Calculations on a Mn(Cr) (q = 0) center in Mn2Cr3AlSe8 (R-3m) (28-atom supercell, referenced to the pure elements) with r²SCAN yield an energy of formation of 0.41 eV.
Calculations on La3CePt16In4 (P-43m) with MACE-MPA-0 (machine-learned potential) yield a formation energy from the elements of -0.84 eV atom⁻¹.
Calculations on a (001) film of YRuSn2 (about 11 Å thick (on the ordered crystal's own axes), with In for the outermost Sn) with GGA-PBEsol yield an electronic density of states near the Fermi level (within about 0.2 eV) of 0.636 states/eV per atom.
With HSE06, we obtain for a Pb(i) (q = 0) center in K2PbCr2O8 (R-3m) (26-atom host supercell) (remark: doubtful) a calculated widest DOS gap near the Fermi level EF of 1.305 eV.
With GGA-PBEsol, we obtain for a Bi(Te) center (site 5 of 6) in Cd3Zn5Te8 (Pmm2) (1 in every 16 substituted) (remark: doubtful) an energy of substitution of 1.70 eV.
Calculations on K3H2F (Immm) with HSE06 yield an a-axis length of 3.922 Å, a cell length b of 5.544 Å and a unit-cell parameter c of 11.80 Å.
Calculations on the (100) surface of CaAg2SnS4 (I-42m) (12.2 Å film) with HSE06 yield a calculated bandgap of 2.40 eV.
Calculations on the (010) surface of SrAu3Sn3 (Pmmn) (11.2 Å film) with GGA-PBEsol yield an electronic density of states near the Fermi level (within about 0.2 eV) of 0.370 states/eV per atom.
With HSE12s+SOC, we obtain for the (110) surface plane of PtGaGe (F-43m) (film 10.5 angstroms in thickness) (remark: doubtful) an electronic density of states near the Fermi level (within about 0.2 eV) of 0.318 states/eV per atom.
With DD-r2SCANH, we obtain for Cd4Zn4S3Se5 (P3m1) a calculated widest DOS gap near the Fermi level EF of 2.220 eV and a calculated E_LUMO − E_HOMO of 2.220 eV.
With SevenNet-0 (machine-learned potential), we obtain for HfZrTiNi4AsP3 (Pm) a formation energy from the elements of -0.96 eV atom⁻¹.
Calculations on the (100) surface plane of YbNi2Ge2 (I4/mmm) (film 8.0 angstroms in thickness) with r²SCAN yield a workfunction of 4.21 eV.